Simulation summary

## Al7Zr2Ba2Te (P-3m1)
r2SCAN results
net magnetic moment μ: 0.00 μ_B/atom

## Co3Ge2As (Pnma)
r2SCAN results
net magnetic moment μ: 0.06 μ_B/atom